Computed values

gas-phase conversion of Ni(CH2CHCH2)2 to Ni(CH2CHCH2)(CH3CH2O) via protonolysis by CH3CH2OH with release of CH3CHCH2 by ωB97M-V//ωB97X-D3(BJ) -> Eckart tunneling correction factor for the highest transition state at 100 °C 1, Eckart tunneling correction factor for the highest transition state at 200 °C 1, Eckart tunneling correction factor for the highest transition state at 300 °C 1, Eckart tunneling correction factor for the highest transition state at 400 °C 1
V_Ga near the interface of Al2SiO5 with the (0001) face of GaN, 6.1 Å into GaN from interface 1, Ga-face GaN (0001) / Al2SiO5, 4-fold N coordination by hybrid DFT (HSE06) (remark: one site in one model; shallow levels aren't counted; the defect moves or rebonds away from this site) -> thermodynamically stable charge state for E_F at the GaN valence band maximum 4 e, most stable defect charge when the Fermi energy is at the bottom of the GaN conduction band -3 e
amorphous In-Ga-Zn oxide (In:Ga:Zn = 5:1:6), O atom (bonded to 3 In and 1 Zn at 2.05 to 2.37 Å), defect-free, quenched sample 5 by LAK on r2SCAN geometries (remark: such values missed their lab check; a learned potential made the glass) -> ¹⁷O C_Q 2.03 MHz
amorphous Ga-Zn oxide (Ga:Zn = 1:2), O atom (neighbours Zn at 1.89 Å (which has 4 O), Zn at 1.98 Å (4 O), Zn at 2.04 Å (3 O), Zn at 2.14 Å (4 O); 2.98 Å from the defect) at interstitial H (charge -1; as H on metal; nearest metals Zn at 1.6 Å, Zn at 1.8 Å, Ga at 3.2 Å, Ga at 3.4 Å and Zn at 3.5 Å) by LAK on r2SCAN geometries (remark: such values missed their lab check; a learned potential made the glass; usually not the lowest form at this charge; includes a lasting rearrangement of the glass; the sign means little, as η is near 1) -> ¹⁷O C_Q -1.85 MHz, electric field gradient asymmetry parameter 0.92
(101) surface of α-cristobalite SiO2 with 4.9 Q³ silanols/nm², band of the antisymmetric Mo-Cl stretch of Cl bonded to Mo (the higher in wavenumber of 2 such; one mode per cell) at the reacting site after the step O-MoCl4* + SiH4 → O-MoHCl3* + SiH3Cl (earlier: MoCl5 binds at O-H and loses Cl as HCl), lateral cell size 1.6 nm² by rev-vdW-DF2 (remark: such values missed their lab check in r2SCAN+rVV10; the product may have lower forms; less sure, as it couples to atoms that were held) -> harmonic normal-mode frequency 402 cm-1
Zr(CH3)Cp adsorbed on Al-terminated D023-ZrAl3(110) by r2SCAN+rVV10//rev-vdW-DF2 (remark: the same calculation in rev-vdW-DF2 missed its lab check) -> E_form (ref. Zr(s), CH4(g), H2(g)) 4.26 eV
vacant O site with NH introduced, near the interface of amorphous HfO2 on amorphous In2O3, d_int = 2.0 Å (in a-HfO2, from interface #1) by hybrid DFT (HSE06) (remark: one site in one model; shallow levels aren't counted; the passivant doesn't stay bonded at the defect; the defect moves or rebonds away from this site; a nearby site is lower; a lower state of another sort isn't counted; includes a wider rearrangement of the stack; a more oxidized form may be more stable) -> stable charge state q at E_F = E_V (amorphous In2O3) 6 e
adsorbate-free Mo(110), band of the antisymmetric deformation of CH3 bonded to N (the lower in wavenumber of 2 such; 2 modes per cell) at the reacting site before the step NMe2* + H* → HNMe2 (earlier: HNMe2 dissociates at a bond to H), lateral cell size 1.1 nm² by r2SCAN+rVV10 (remark: such values missed their lab check in r2SCAN+rVV10) -> intensity-weighted band centre (harmonic) 1383 cm-1, vibrational wavenumber in the harmonic approximation with hydrogen exchanged for deuterium 991 cm-1
amorphous oxide with a metal composition of In:Ga:Zn = 1:3:6, O atom (of a hydroxyl; neighbours Zn at 1.98 Å (which has 4 O), Zn at 2.05 Å (4 O), Zn at 2.08 Å (4 O); H at 0.997 Å; 1.0 Å from the defect) at interstitial H (charge +1; as a hydroxyl; nearest metals Zn at 2.4 Å, Zn at 2.4 Å, Zn at 2.5 Å, Ga at 2.6 Å and Zn at 2.6 Å), 1 eV broadening applied, energy calibrant: measured ZnO peak by LAK with a full core hole on r2SCAN geometries (remark: not checked against measurements; a learned potential made the glass) -> O K-edge absorption cross section at the 1st of 3 peaks 1.02 Mb, O K-edge XAS peak cross-section (peak 2 of 3) 1.47 Mb, photoabsorption cross-section σ at the 3rd of 3 O K-edge peaks 0.46 Mb
Cl-terminated Si0.5Ge0.5(100)-(2×1) (one Cl per dimer atom), one impact of a neutral 50 eV Ar atom, incidence angle 55° to the normal, impact parameters 1.64 Å (Cl, 2.0 Å above the top) and 1.44 Å (Cl, 1.9 Å above the top), 0 K, depth zero at the highest host atom, positive inward, negative outward by r2SCAN molecular dynamics (remark: one trajectory, not a mean) -> distance of the incident particle from the nearest target atom 106.4 fs into the simulation 3.81 angstrom
SiH3Cl(ads) → SiH3(ads) + Cl(ads) on TaSi2(10-12) (Si termination, Si precoverage 11.8 nm⁻²), simulation cell of 1.53 nm² in the surface plane by RPBE//rev-vdW-DF2 -> E_a,rev (from separately adsorbed products) 1.85 eV, E_TS − E(gas-phase reactant) 0.80 eV
transition state of the gas-phase ligand exchange Ir(hfac)(CO)2 + BH3 → IrH(CO)2 + BH2OC(CF3)(CHC(CF3)(O)), singlet path, step 2 of 2; hfac: hexafluoroacetylacetonate by ωB97X-D3(BJ) -> B–O separation for the bond created by the reaction 1.51 angstrom, B-O Mayer bond order (bond formed by the reaction) 0.82
corundum (Al2O3), carbon–carbon complex (C_O–C_Al), C1 geometry, q = 0 by RPBE at r2SCAN's lattice -> bond length r(C–C) in the defect center 1.352 angstrom
the aqueous cleavage of the Si-N bond of Si(OPO(OH)2)(OH)2-NHSiH3 (a cluster model of nitride in phosphoric acid) by two HF, 3 further explicit waters, etchant at 1 mol/L, its parts already together, an alternative to the lowest path found, associative path by r2SCAN-D4/SMD//B3LYP-D4 (remark: this method missed its lab check; ωB97M-V's Si-N barriers are far below those from measured etch rates) -> Gibbs free energy barrier at 25 °C (largest rise from the reactants or any preceding minimum) 23.3 kJ/mol
hexagonal Ti (No. 194) by RPBE on rescaled r2SCAN geometries (remark: not checked against measurements) -> bulk ballistic conductance per unit area along [0001] at room temperature 0.690 ×10¹⁵ S/m²
fourth transition state in the aqueous cleavage of the Si-O bond of SiF-O at a corner of the prism Si6O9, on the edge between its two triangles, whose other corners bear H (a cluster model of SiO2) by acid hydrolysis with H3O⁺, 3 further explicit waters, etchant at 1 mol/L, associative path; at this point: Si-O breaks by B3LYP-D4/C-PCM (remark: a structure keeps a stray imaginary mode) -> Si–O_LG distance (LG: leaving group) 2.385 angstrom, magnitude of the imaginary vibrational frequency 52 cm-1